Simulation summary

When the (001) surface plane of orthorhombic strontium orthosilicate (Fddd, No. 70) (12.9 Å thin film) is calculated with r²SCAN, the surface formation energy is 0.8 J/m^2.
When the (100) surface plane of tetragonal Ag₂CuSbTe₄ (I4̄2m, No. 121) (9.3 Å thin film) is calculated with SevenNet-l3i5 (machine-learned potential), the surface formation energy is 0.3 J/m^2.
When the (311) surface plane of cubic VIr₃ (Pm3̄m, No. 221) (5.7 Å thin film) is calculated with HSE12s (remark: doubtful: it includes the strain energy of another functional's geometry), the surface formation energy is 3.7 J/m^2.
We ran PBEsol on the (010) surface plane of monoclinic Rb₄NiO₄ (C2/m, No. 12) (12.7 Å thin film) and found that its surface formation energy is 0.6 J/m^2.
When the (100) surface of FeCoPt2 (I4/mmm) (5.7 Å film) is calculated with BEEF-vdW (remark: doubtful: it includes the strain energy of another functional's geometry), the surface formation energy is 2.1 J/m^2.
When the (100) surface plane of monoclinic Au₆Ag₂Zn₃ (C2/m, No. 12) (13.9 Å thin film) is calculated with HISS (remark: doubtful: it includes the strain energy of another functional's geometry), the surface formation energy is 1.1 J/m^2.
When the (110) surface plane of tetragonal WMoAl₂ (P4mm, No. 99) (6.8 Å thin film) is calculated with mBEEF (remark: doubtful: it includes the strain energy of another functional's geometry), the surface formation energy is 2.0 J/m^2.
We ran PBEsol on the (001) surface of Sc4O5 (I4/m) (8.6 Å film) and found that its surface formation energy is 1.0 J/m^2.
We ran SevenNet-l3i5 (machine-learned potential) on the (110) surface plane of tetragonal Ag₄Al (I4/m, No. 87) (13.5 Å thin film) and found that its surface formation energy is 1.1 J/m^2.
We ran LDA on the (010) surface of SrSnS2 (Cm) (5.9 Å film) (remark: doubtful: it includes the strain energy of another functional's geometry) and found that its surface formation energy is 0.3 J/m^2.
When the (110) surface plane of tetragonal Ti₅Pd (P4/mmm, No. 123) (4.1 Å thin film) is calculated with HSE06 (remark: doubtful: it includes the strain energy of another functional's geometry), the surface formation energy is 1.8 J/m^2.
We ran r2SCAN+rVV10 on the (110) surface plane of orthorhombic TaNbCo (Fmmm, No. 69) (4.3 Å thin film) (remark: doubtful: it includes the strain energy of another functional's geometry) and found that its surface formation energy is 3.1 J/m^2.
We ran EAM (force field) on the (10-11) surface of TiAg2 (P6/mmm) (11.1 Å film) (remark: doubtful: the reference from which the result counts may be unsound) and found that its surface formation energy is 1.0 J/m^2.
We ran HISS on the (101) surface plane of MoSi2-type Au₂Al (I4/mmm, No. 139) (12.4 Å thin film) (remark: doubtful: it includes the strain energy of another functional's geometry) and found that its surface formation energy is 1.3 J/m^2.
We ran HSEsol on the (100) surface plane of monoclinic Pd₅Sn (C2/m, No. 12) (12.4 Å thin film) (remark: doubtful: it includes the strain energy of another functional's geometry) and found that its surface formation energy is 1.7 J/m^2.
We ran HISS+SOC on the (110) surface plane of orthorhombic Bi₂SeO₆ (Ccce, No. 68) (8.0 Å thin film) (remark: doubtful: it includes the strain energy of another functional's geometry) and found that its surface formation energy is 0.1 J/m^2.
When the (001) surface of CsNaZnS2 (C2/c) (8.2 Å film) is calculated with r²SCAN, the surface formation energy is 0.4 J/m^2.
We ran MACE-MPA-0 (machine-learned potential) on the (11-20) surface of BaCaAu2As2 (P-3m1) (11.1 Å film) and found that its surface formation energy is 0.7 J/m^2.
When the (110) surface plane of tetragonal RuCuGa₂ (P4/mmm, No. 123) (4.4 Å thin film) is calculated with LDA (VWN) (remark: doubtful: it includes the strain energy of another functional's geometry), the surface formation energy is 1.6 J/m^2.
When the (101) surface plane of tetragonal RbSrCl₂Br (P4/mbm, No. 127) (7.0 Å thin film) is calculated with rMS-RPBEl (remark: doubtful: it includes the strain energy of another functional's geometry), the surface formation energy is 0.1 J/m^2.
When the (112̄0) surface plane of rhombohedral Ta₂NbWC₄ (R3m, No. 160) (6.2 Å thin film) is calculated with PBEsol, the surface formation energy is 3.3 J/m^2.
When the (110) surface plane of cubic Ca₂HgSn (Fm3̄m, No. 225) (10.7 Å thin film) is calculated with r2SCAN+SOC, the surface formation energy is 0.7 J/m^2.
We ran PET-OMat-S (machine-learned potential) on the (010) surface of MnFe3Co2 (Cmmm) (6.0 Å film) and found that its surface formation energy is 2.4 J/m^2.
We ran r2SCAN+rVV10 on the (010) surface plane of orthorhombic Ti₆MoCo₅ (Cmmm, No. 65) (6.3 Å thin film) and found that its surface formation energy is 2.4 J/m^2.